First-principles data

1. HfO6SnZn2 (R3, no. 146), +1.6% biaxial strain in the (10-10) plane, other dimensions held: MACE-MPA-0 (machine-learned potential) energy difference ΔE with respect to the unstrained lattice 6.068 meV/atom, ⟨σ∥⟩ (tension positive) 5.147 GPa
2. Cd2MnO6Zn3 (P3m1, no. 156): PET-OMat-S (machine-learned potential) bulk modulus B 106 GPa
3. Ge3Ni8Si (P-6m2, no. 187): SevenNet-0 (machine-learned potential) ΔEf -0.34 eV per atom
4. grattarolaite (Fe3O7P): r2SCAN meta-GGA (remark: not the ground state; without LO-TO splitting) maximum zone-center phonon frequency (no LO-TO splitting) 1057 1/cm
5. Hf2N2S (P63/mmc, no. 194): revPBE calculated minimum direct band gap 2.007 eV
6. KNbO3 (potassium metaniobate) (Pm-3m, no. 221), -2% biaxial strain in the (001) plane: HSE06@PBE calculated minimum direct band gap 4.097 eV
7. InMg8Ni3 (P-3c1, no. 165): DFT (PBE) net magnetic moment μ 0.00 μ_B/atom
8. HfO8Zr3 (P1, no. 1): MACE-MPA-0+D3(BJ) (machine-learned potential) Hill-averaged shear modulus GH 80.98 GPa, polycrystalline Young's modulus (Hill) 211.2 GPa
9. NaCl-type yttrium monoselenide: DFT (PBEsol) density ρ 6.072 g/cm³, mean nearest-neighbour (NN) spacing 2.842 angstrom, a 5.684 angstrom, average distance from the Se site to its 6 nearest neighbors 2.842 angstrom [measured: a = 5.71 Å (rock-salt)]
10. Hf2N4Si (Fd-3m, no. 227), +3% biaxial strain in the (111) plane: r2SCAN meta-GGA a 8.749 angstrom, density ρ 8.761 g/cm³, mean nearest-neighbour (NN) spacing 1.953 angstrom, shortest Hf–X distance (X in the first shell) 2.204 angstrom, longest Hf–neighbour distance in the first coordination sphere 2.210 angstrom, ε⊥ (normal to the (111) plane) -1.741 %
11. HfS4V, sheet: DFT (PBE) mean density of states in a window of roughly ±0.2 eV centred on EF 0.461 states/eV per atom, degree of spin polarisation around EF 94.41 %, maximum site-projected spin moment 1.060 Bohr magnetons
12. Sr2MnFeO6 (P4/mmm): DFT (PBEsol) a 3.793 angstrom, cell parameter along the c axis 7.597 angstrom, density ρ 5.804 g/cm³, mean nearest-neighbour (NN) spacing 2.052 angstrom
13. BHf4Mo2N (P-3m1, no. 164): revPBE (remark: doubtful: it includes the strain energy of another functional's geometry) ΔEf -0.29 eV per atom
14. BaCl2 (P-62m): DFT-LDA C33 62.40 GPa, C44 20.09 GPa, Poisson's ratio (Voigt–Reuss–Hill average) 0.325, vL (polycrystal) 4.022 km s⁻¹, polycrystalline transverse sound velocity 2.049 km s⁻¹, Debye temperature (elastic) 227.9 K
15. CCr2FeSn (P4/mmm, no. 123): MACE-MPA-0 (machine-learned potential) min. optical phonon freq. at Γ (imag. as negative) 45.23 1/cm
16. Te (tellurium) (Pmma, no. 51): SevenNet-0 (machine-learned potential) ΔE relative to P3221 0.00 meV/atom